DFT results

| crystal | case | method | remark | ¹¹⁵In nuclear quadrupole coupling constant [MHz] | ∫(ρ↑ − ρ↓) dV over the atom's Voronoi cell [electrons] |
|---|---|---|---|---|---|
| bixbyite diindium trioxide | pair made of substitutional magnesium on the indium site and substitutional magnesium on the indium site, charge -1, spin 1/2, on the In site with 6 O at a mean 2.18 Å and the In site with 6 O at a mean 2.19 Å, about C1 symmetry, nucleus: In with 5 O at 2.11 to 2.20 Å, 2.56 Å from the atom with the most spin | r²SCAN on HSE06 geometries | this charge is never the stable one | 116 | -0.004 |